{"formula": "SrPtTeO6", "sg": "P312, No. 149", "case": "-4.5% biaxial strain in the (0001) plane", "xc": "r2SCAN+D3(BJ)", "remark": "without LO-TO splitting", "highest phonon wavenumber at q = 0 (without LO–TO splitting) [cm⁻¹]": 704}
{"formula": "Nb5Ni", "sg": "P4/mmm", "xc": "HSE06", "remark": "without LO-TO splitting", "highest phonon wavenumber at q = 0 (without LO–TO splitting) [cm⁻¹]": 233}
{"formula": "LaRhIn2", "sg": "Cmcm", "xc": "HISS", "remark": "without LO-TO splitting", "highest phonon wavenumber at q = 0 (without LO–TO splitting) [cm⁻¹]": 164}
{"formula": "Ni5AuSn6", "sg": "R-3", "case": "at 4 GPa", "xc": "PET-OMat-S (machine-learned potential)", "remark": "without LO-TO splitting", "highest phonon wavenumber at q = 0 (without LO–TO splitting) [cm⁻¹]": 264}